Computed values

[r2SCAN meta-GGA] Sr2VMoO6 in Fm-3m, (211) surface: work function φ = 3.61 eV